{"compound": "Sc2GeTe4", "space_group": "C2/m", "method": "HSE06 with spin-orbit coupling", "E_inv (HSE06, negative for inverted bands) [eV]": 1.21, "energy gap E_g from HSE06 with spin-orbit interaction [eV]": 0.59, "HSE06 topologically non-trivial gap [eV]": 0.00}
{"compound": "CsAuO2", "space_group": "Cmcm", "method": "HSE06 with spin-orbit coupling", "E_inv (HSE06, negative for inverted bands) [eV]": 3.80, "energy gap E_g from HSE06 with spin-orbit interaction [eV]": 3.35, "HSE06 topologically non-trivial gap [eV]": 0.00}
{"compound": "lithium niobite (LiNbO2)", "space_group": "P63/mmc", "method": "HSE06 with spin-orbit coupling", "E_inv (HSE06, negative for inverted bands) [eV]": 2.34, "energy gap E_g from HSE06 with spin-orbit interaction [eV]": 2.34, "HSE06 topologically non-trivial gap [eV]": 0.00}
{"compound": "GeAsTe", "space_group": "C2/m", "method": "HSE06 with spin-orbit coupling", "E_inv (HSE06, negative for inverted bands) [eV]": -0.67, "energy gap E_g from HSE06 with spin-orbit interaction [eV]": 0.00, "HSE06 topologically non-trivial gap [eV]": 0.00}